Computed values

CsRbPtI6 (F-43m, cubic)
functional: DFT-PBEsol
energy of mixing from Cs2PtI6 and Rb2PtI6 in the Fm-3m structure: 0.498 meV/atom

PtNiGe2 (Pmc21, orthorhombic), (0 1 0) slab, t_film = 17.9 Å
functional: DFT-PBEsol
surface energy: 1.89 J/m²

Zr2CO (P4/mmm), (110) surface, 6.9 Å film
functional: SevenNet-l3i5 (machine-learned potential)
surface energy: 1.20 J/m²

GeSi2N4 (I-42d), C substituting for N, 1 in 16
functional: mBJ
computed gap between filled and empty levels: 2.599 eV

B1 lanthanum monophosphide, strontium at the lanthanum position, 1-in-16 replacement
functional: PET-MAD-S 1.6 (machine-learned potential)
substitution energy: 1.24 eV

zinc-blende aluminium arsenide
functional: RPBE
computed band gap: 1.59 eV
experiment: band gap = 2.16 eV (cubic, indirect)

InSn (C2/m, monoclinic), (1 0 0) slab, t_film = 10.8 Å
functional: DFT-PBE
density of states within about 0.2 eV of the Fermi level: 0.469 states/eV per atom

Au2InSn (Pmn21, orthorhombic)
functional: DFT-PBE
computed band gap: 0.00 eV